{"formula": "CoTi2S4", "sg": "C2/m", "case": "(100) surface, 16.4 Å film", "xc": "MACE-MPA-0 (machine-learned potential)", "surface energy [J/m2]": 1.99}
{"formula": "Li2CaAg2As2", "sg": "R-3m", "xc": "PET-OMat-S (machine-learned potential)", "formation energy [eV/atom]": -0.62}
{"formula": "tetragonal PdCo₄Sc₅(110) surface", "sg": "P4/mmm", "case": "8.7 Å thick layer", "xc": "HSE", "remark": "doubtful: it includes the strain energy of another functional's geometry", "surface energy [J/m2]": 1.88}
{"formula": "rhombohedral Ni₂Co₄Ir", "sg": "R3m", "xc": "MACE-MPA-0 (machine-learned potential)", "bulk modulus [GPa]": 221}
{"formula": "hexagonal Bi₂Si₃O₉", "sg": "P6₃/m", "case": "selenium dopant on a bismuth site (SeBi), 1 out of 4", "xc": "r²SCAN", "lattice constant a [Å]": 6.833, "mean distance from the doped site to its 3 nearest neighbours [Å]": 1.880, "change in volume per atom [%]": 0.540}
{"formula": "rhombohedral PtSnHfSe₆", "sg": "R3", "xc": "HISS", "electron effective mass [m_e]": 1.10}
{"formula": "orthorhombic NiNaO₂(100) surface", "sg": "Pmmn", "case": "5.6 Å thick layer", "xc": "HSE", "electron affinity [eV]": 3.47}
{"formula": "orthorhombic Al₃Ti₂Hf₂", "sg": "Cmmm", "case": "zirconium dopant on a hafnium site (ZrHf), 1 out of 8", "xc": "GGA-PBEsol", "density of states within about 0.4 eV of the Fermi level [states/eV per atom]": 0.614}
{"formula": "Sr2ScIr4Ge3", "sg": "P-4m2", "case": "neutral Ir interstitial, 30-atom cell, from the pure elements", "xc": "GGA-PBEsol", "formation energy [eV]": 1.70}
{"formula": "tetragonal Ga₂In₃As₃Sb₂", "sg": "I4̄m2", "case": "neutral indium vacancy defect (VIn) (next to 4 As), 30-atom cell, μ_i = μ_i(pure element)", "xc": "PET-OMat-S (machine-learned potential)", "formation energy [eV]": 2.80}
{"formula": "monoclinic SnHfO₄(001) surface", "sg": "P2/c", "case": "10.5 Å thick layer", "xc": "HISS", "electron affinity [eV]": 3.48}
{"formula": "PtNb2Te6", "sg": "C2/m", "xc": "vdW-DF-C09", "density of states within about 0.4 eV of the Fermi level [states/eV per atom]": 0.328}
{"formula": "RbGeO6I", "sg": "P312", "case": "neutral Rb interstitial, 27-atom cell, from the pure elements", "xc": "r2SCAN+rVV10", "formation energy [eV]": -0.94}
{"formula": "GaAl6P3As4", "sg": "P-1", "case": "neutral As vacancy (next to 4 Al and 2 Ga), 28-atom cell, from the pure elements", "xc": "GGA-PBEsol", "formation energy [eV]": 0.62}
{"formula": "Ga4AlAs2Sb3", "sg": "Cm", "xc": "HISS", "calculated widest gap near the Fermi level [eV]": 1.375, "calculated gap between filled and empty levels [eV]": 1.375}
{"formula": "trigonal SnCu₂P₂", "sg": "P3̄m1", "xc": "r²SCAN", "volume [Å³/atom]": 16.7}